Computed values

magnesium zinc cobalt oxide (Mg14ZnCoO16) (P4/mmm, no. 123) by r²SCAN+U → average Bader volume of Mg 4.5 Å^3, average Bader volume of Zn 8.5 Å^3, average Bader volume of Co 8.8 Å^3, average Bader volume of O 13.7 Å^3
strontium indium tantalum oxide (Sr2InTaO6) (I4/m, no. 87) by DFT-r2SCAN → average Bader volume of Sr 16.4 Å^3, average Bader volume of In 11.0 Å^3, average Bader volume of Ta 8.8 Å^3, average Bader volume of O 13.6 Å^3
Zr3Ni12Al (P4/mmm) by DFT-r2SCAN → average Bader volume of Zr 11.9 Å^3, average Bader volume of Ni 13.0 Å^3, average Bader volume of Al 5.5 Å^3
SrH4S3O12 (P-1, no. 2) by r²SCAN+rVV10 → average Bader volume of Sr 16.2 Å^3, average Bader volume of H 1.3 Å^3, average Bader volume of S 3.5 Å^3, average Bader volume of O 16.5 Å^3
barium iron rhodium oxide (Ba3Fe2RhO9) (P63mc, no. 186) by r²SCAN+U → average Bader volume of Ba 21.5 Å^3, average Bader volume of Fe 7.5 Å^3, average Bader volume of Rh 9.5 Å^3, average Bader volume of O 12.4 Å^3
rubidium potassium arsenide (RbKAs3) (Fmmm, no. 69) by r²SCAN+rVV10 → average Bader volume of Rb 30.8 Å^3, average Bader volume of K 22.1 Å^3, average Bader volume of As 36.9 Å^3
HgAl2TeSe3 (P1) by r²SCAN+rVV10 → average Bader volume of Hg 26.6 Å^3, average Bader volume of Al 6.8 Å^3, average Bader volume of Te 42.0 Å^3, average Bader volume of Se 36.1 Å^3
americium oxide (Am7O12) (R-3, no. 148) by DFT-r2SCAN → average Bader volume of Am 17.1 Å^3, average Bader volume of O 13.7 Å^3
calcium cobalt rhodium boride (Ca2Co2Rh3B4) (Fmmm, no. 69) by DFT-r2SCAN → average Bader volume of Ca 12.4 Å^3, average Bader volume of Co 12.4 Å^3, average Bader volume of Rh 16.9 Å^3, average Bader volume of B 9.6 Å^3
NaSrCrF6 (P21/c) by r²SCAN+U → average Bader volume of Na 8.3 Å^3, average Bader volume of Sr 16.9 Å^3, average Bader volume of Cr 7.4 Å^3, average Bader volume of F 15.1 Å^3
Th4Pd10In21 (C2/m) by DFT-r2SCAN → average Bader volume of Th 24.4 Å^3, average Bader volume of Pd 21.1 Å^3, average Bader volume of In 21.1 Å^3
Ti2Fe3Al intermetallic (P4/mmm, no. 123) by DFT-r2SCAN → average Bader volume of Ti 9.2 Å^3, average Bader volume of Fe 16.3 Å^3, average Bader volume of Al 6.3 Å^3